{"formula": "orthorhombic Ni2MnFe", "sg": "#47", "case": "3:3 superlattice", "xc": "DFT-PBEsol", "remark": "doubtful", "V/N [A^3/atom]": 10.9}
{"formula": "monoclinic ordered TaTeSe1.5S1.5", "sg": "#5", "case": "2:2 superlattice", "xc": "DFT-HSE06", "V/N [A^3/atom]": 23.4}